First-principles data

formula & space group & theory & result \\
\hline
Cu2InAlO4 & P-3m1 & PBEsol & elastic constant C33 438.7 GPa; elastic constant C44 25.48 GPa \\
ZnMg$_4$CdSe$_6$ & P3m1 & LDA & elastic constant C33 87.06 GPa; elastic constant C44 13.98 GPa; highest zone-centre vibration of the computed cell 331.8 cm⁻¹; energy of mixing from CdZn5Se6 and CdMg5Se6 in the P3m1 structure 9.608 meV/atom \\
Ga$_6$TaY & I4mm & PBE & elastic constant C33 122.4 GPa; elastic constant C44 57.65 GPa; Poisson's ratio (Hill average) 0.236; longitudinal speed of sound in a polycrystal 4.407 km/s; transverse speed of sound in a polycrystal 2.590 km/s; elastic Debye temperature 326.5 K \\
HfTi$_2$CN$_2$ & P$\bar{3}$m1 & PBEsol & elastic constant C33 488.7 GPa; elastic constant C44 207.4 GPa; Poisson's ratio (Hill average) 0.214; longitudinal speed of sound in a polycrystal 7.827 km/s; transverse speed of sound in a polycrystal 4.721 km/s; elastic Debye temperature 714.9 K \\
PtPdTe$_2$ & P$\bar{3}$m1 & PBEsol & elastic constant C33 183.6 GPa; elastic constant C44 18.81 GPa; Poisson's ratio (Hill average) 0.415; longitudinal speed of sound in a polycrystal 3.776 km/s; transverse speed of sound in a polycrystal 1.438 km/s; elastic Debye temperature 175.5 K \\
GaInCdSe$_4$ & I$\bar{4}$ & PBE & elastic constant C33 41.98 GPa; elastic constant C44 22.07 GPa; highest zone-centre vibration of the computed cell 235.7 cm⁻¹; energy of mixing from CdGa2Se4 and CdIn2Se4 in the I-4 structure -0.124 meV/atom; Poisson's ratio (Hill average) 0.253; longitudinal speed of sound in a polycrystal 3.122 km/s \\
ordered Hf$_{0.5}$Zr$_{0.5}$N & P$\bar{6}$m2 & PBE & elastic constant C33 529.2 GPa; elastic constant C44 121.0 GPa \\
ScNbInC & P63mc & PBE & elastic constant C33 224.0 GPa; elastic constant C44 75.63 GPa; Poisson's ratio (Hill average) 0.209; longitudinal speed of sound in a polycrystal 6.014 km/s; transverse speed of sound in a polycrystal 3.647 km/s; elastic Debye temperature 466.9 K \\
BiYNa & I4/mmm & PBE & elastic constant C33 61.75 GPa; elastic constant C44 20.64 GPa \\
Al$_3$GaN$_3$P & P3m1 & PBE & elastic constant C33 283.5 GPa; elastic constant C44 63.95 GPa; Poisson's ratio (Hill average) 0.282; Vickers hardness (empirical estimate) 10.84 GPa; longitudinal speed of sound in a polycrystal 8.154 km/s; transverse speed of sound in a polycrystal 4.494 km/s \\
WZrTe$_8$ & P422 & PBE & elastic constant C33 75.09 GPa; elastic constant C44 12.27 GPa \\
Si$_3$GeSn$_2$ & I$\bar{4}$m2 & PBEsol & elastic constant C33 109.0 GPa; elastic constant C44 52.13 GPa \\
MoGeSi & I4mm & LDA & elastic constant C33 437.5 GPa; elastic constant C44 177.9 GPa \\
Y$_3$Si$_2$I & P$\bar{3}$m1 & PBEsol & elastic constant C33 76.82 GPa; elastic constant C44 39.67 GPa \\
MgGeN$_2$ & R3m & PBEsol & elastic constant C33 304.6 GPa; elastic constant C44 51.93 GPa; Poisson's ratio (Hill average) 0.285; longitudinal speed of sound in a polycrystal 7.328 km/s; transverse speed of sound in a polycrystal 4.018 km/s; elastic Debye temperature 583.1 K \\
AlIn$_2$As$_2$Sb & P3m1 & PBE+D3(BJ) & elastic constant C33 103.0 GPa; elastic constant C44 21.19 GPa; Poisson's ratio (Hill average) 0.302; Vickers hardness (empirical estimate) 3.632 GPa \\
LuRbOS & R3m & PBE & elastic constant C33 110.0 GPa; elastic constant C44 24.62 GPa \\
ZrCaO$_3$ & P3m1 & LDA & elastic constant C33 181.2 GPa; elastic constant C44 88.38 GPa; Poisson's ratio (Hill average) 0.361; longitudinal speed of sound in a polycrystal 6.711 km/s; transverse speed of sound in a polycrystal 3.127 km/s; elastic Debye temperature 457.2 K \\
GaInS$_3$ & R32 & PBE & elastic constant C33 123.1 GPa; elastic constant C44 18.79 GPa \\
HgLi$_2$I$_4$ & P$\bar{4}$2m & PBE+D3(BJ) & elastic constant C33 21.07 GPa; elastic constant C44 9.44 GPa; highest zone-centre vibration of the computed cell 328.7 cm⁻¹; Poisson's ratio (Hill average) 0.336; longitudinal speed of sound in a polycrystal 2.209 km/s; transverse speed of sound in a polycrystal 1.098 km/s \\
NbTi$_2$CN$_2$ & P$\bar{3}$m1 & PBE & elastic constant C33 476.9 GPa; elastic constant C44 201.6 GPa \\
AlCdSrSi$_2$ & P3m1 & PBE & elastic constant C33 81.14 GPa; elastic constant C44 24.57 GPa \\
BiSbSe2Te & R3m & LDA & elastic constant C33 60.66 GPa; elastic constant C44 39.57 GPa; Poisson's ratio (Hill average) 0.247 \\
Ge3C & P-6m2 & PBEsol & elastic constant C33 240.2 GPa; elastic constant C44 44.49 GPa; Poisson's ratio (Hill average) 0.304; longitudinal speed of sound in a polycrystal 5.114 km/s; transverse speed of sound in a polycrystal 2.712 km/s; elastic Debye temperature 348.4 K \\